Calculated properties

crystal & space group & case & method & remark & result \\
\hline
LaAg2Al2 & P4/nmm & - & AM05 & - & density of states within about 0.4 eV of the Fermi energy 0.631 states/eV per atom \\
Mn$_{2}$Co$_{3}$Ge & P$\bar{3}$m1, #164 & Al$_{\mathrm{Ge}}$ defect, 1 out of 6 & r²SCAN & - & density of states within about 0.4 eV of the Fermi energy 0.556 states/eV per atom; spin polarization P close to the Fermi level 53.34 %; total magnetization of the cell 53.12 μB; largest single-site spin moment (m$_{max}$) 3.197 μB \\
Ba$_{2}$Au$_{3}$CuAs$_{4}$ & C222, #21 & - & PBEsol & - & density of states within about 0.4 eV of the Fermi energy 0.355 states/eV per atom \\
ordered ScSn$_{2.5}$Ge$_{0.5}$ & Amm2, #38 & - & r²SCAN & - & density of states within about 0.4 eV of the Fermi energy 0.397 states/eV per atom \\
TaNb$_{4}$Se$_{2}$S$_{2}$ & C2/m, #12 & neutral Ta$_{\mathrm{Se}}$ defect, supercell size: 27 atoms & r2SCAN+SOC & - & density of states within about 0.4 eV of the Fermi energy 0.517 states/eV per atom \\
parkerite-type Rh$_{3}$Bi$_{2}$Se$_{2}$ & - & P$_{\mathrm{Se}}$ defect, 25% P doping & HISS & doubtful: this method may have relaxed the cell to another structure than the given one & density of states within about 0.4 eV of the Fermi energy 0.249 states/eV per atom \\
Sc$_{2}$In$_{3}$ & P4/m, #83 & neutral In$_{\mathrm{Sc}}$ defect, supercell size: 30 atoms & r²SCAN & - & density of states within about 0.4 eV of the Fermi energy 0.619 states/eV per atom \\
Nb$_{3}$Mn$_{8}$Ir & P3m1, #156 & - & SOGGA & - & density of states within about 0.4 eV of the Fermi energy 1.263 states/eV per atom \\
Mn5Si3-type Zr5Si3 & P63/mcm & - & LAK & - & density of states within about 0.4 eV of the Fermi energy 0.472 states/eV per atom \\
ordered Mo$_{0.25}$W$_{0.75}$Au$_{2}$ & Imm2, #44 & - & WC & - & density of states within about 0.4 eV of the Fermi energy 0.772 states/eV per atom \\
La4Rh3 & I-43d & neutral La interstitial, 28-atom cell & HSEsol & doubtful: the average over energy may be far from the value at the Fermi level itself, and can even change the other way & density of states within about 0.4 eV of the Fermi energy 0.554 states/eV per atom \\
Co$_{2}$PtPdSi$_{2}$ & P4mm, #99 & Fe$_{\mathrm{Co}}$ defect, 12.5% Fe doping & OFR2 & - & density of states within about 0.4 eV of the Fermi energy 0.678 states/eV per atom; spin polarization P close to the Fermi level -26.18 %; total magnetization of the cell 4.528 μB; largest single-site spin moment (m$_{max}$) 2.395 μB \\
Ta2Mo & P-3m1 & neutral C interstitial, 36-atom cell & HSE06 & - & density of states within about 0.4 eV of the Fermi energy 0.710 states/eV per atom \\
Cu5Zn6 & Immm & neutral Zn vacancy (11-fold site), 33-atom cell & LDA & - & density of states within about 0.4 eV of the Fermi energy 0.263 states/eV per atom \\
HfTiIr4Zn2 & P4/mmm & - & TM & doubtful & density of states within about 0.4 eV of the Fermi energy 0.196 states/eV per atom \\
TiTaAlN & P-6m2 & - & r2SCAN+SOC & - & density of states within about 0.4 eV of the Fermi energy 0.415 states/eV per atom \\